Computed values

Crystal  Symmetry  Case  Functional  Remark  Result
beta-Si3N4  P63/m  vacancy of N next to interstitial H, on the N site with 3 Si neighbours at a mean 1.73 Å, net spin 0 μB at charge +2 and 1 μB at charge +1  HISS  one charge is never the lowest (negative U); such values missed their lab check  Franck–Condon energy EFC in final charge state +2, from the ground-state geometry of initial charge state +1 1.71 eV; Franck–Condon energy EFC in final charge state +1, from the ground-state geometry of initial charge state +2 1.68 eV
Si  -  Ge-Cl pair (Ge_Si–Cl_i), total magnetic moment 0 μB for q = +1 and 1 μB for q = 0  HISS  the pair isn't bound at some charges; from an extrapolated curve; such values missed their lab check  Franck–Condon energy EFC in final charge state 0, from the ground-state geometry of initial charge state +1 0.12 eV; S (q = 0, from the q = +1 geometry) 11